First-principles data

Task: estimate the DFT (r2SCAN) result for TiOSe in R-3m.
Answer: magnetic moment 0.00 μB/atom